DFT results

At the LDA level, Cu9 Rh1 Sn2 (Immm, no. 71) (remark: doubtful: it includes the strain energy of another functional's geometry) shows a formation energy referenced to the I4/mmm phases of Cu3Sn and Cu3Rh of -14.62 meV per atom.